Calculated properties

hybrid DFT (HSE06) run on Rb2U2NpS6 [C2/m] finished: computed E_gap = 0.4 eV
hybrid DFT (HSE06) run on Rb3K3MgCl8 [R-3m] finished: computed E_gap = 6.1 eV
hybrid DFT (HSE06) run on LiGe3SbTe5 [R3m] finished: computed E_gap = 1.0 eV
hybrid DFT (HSE06) run on Rb3Tb2DyO6 [C2/m] (remark: 4f levels left out) finished: computed E_gap = 5.0 eV
hybrid DFT (HSE06) run on WSe2 (tungsten diselenide) [C2/m] finished: computed E_gap = 0.0 eV; vs measured: WSe2 (2H): band gap 1.2 eV (indirect, bulk)
hybrid DFT (HSE06) run on NaPb2LaS4 [I4/mmm] finished: computed E_gap = 1.4 eV
DFT (r2SCAN) run on Y3Ni4Zn7 [C2/m] finished: computed E_gap = 0.0 eV
hybrid DFT (HSE06) run on K2LiAgTe2 [Ibam] finished: computed E_gap = 2.4 eV
hybrid DFT (HSE06) run on Na3ErBr6 [C2] (remark: 4f levels left out) finished: computed E_gap = 5.8 eV
hybrid DFT (HSE06) run on TlAgZrF6 [P312] finished: computed E_gap = 5.4 eV
hybrid DFT (HSE06) run on C12H16OSi [P21] finished: computed E_gap = 3.9 eV
DFT (r2SCAN) run on NbAuZn2 [P4/mmm] finished: computed E_gap = 0.0 eV
hybrid DFT (HSE06) run on NaReCl6 [C2/m] finished: computed E_gap = 1.1 eV
r2SCAN+rVV10 run on Cs4CeAc3S8 [R-3m] finished: computed E_gap = 1.0 eV
hybrid DFT (HSE06) run on RbGaAl2Cl8 [R-3] finished: computed E_gap = 5.4 eV
hybrid DFT (HSE06) run on CaMgSe2 [R3m] finished: computed E_gap = 3.1 eV
DFT (r2SCAN) run on BaEuZr2O6 [P4/mmm] finished: computed E_gap = 0.5 eV
hybrid DFT (HSE06) run on CH5NTeZn [Pbca] finished: computed E_gap = 3.9 eV
hybrid DFT (HSE06) run on K2AcNpO6 [P2_1/c] finished: computed E_gap = 3.0 eV
hybrid DFT (HSE06) run on NpHf2Se6 [C2/m] finished: computed E_gap = 1.7 eV
DFT (r2SCAN) run on MnNi2 [Cmcm] finished: computed E_gap = 0.0 eV
hybrid DFT (HSE06) run on U2O5 (diuranium pentoxide) [C2/c] finished: computed E_gap = 3.1 eV
r2SCAN+rVV10 run on C13H14FIN2 [P-1] finished: computed E_gap = 3.3 eV
hybrid DFT (HSE06) run on Cs3LaTm2Te6 [C2/m] (remark: 4f levels left out) finished: computed E_gap = 2.0 eV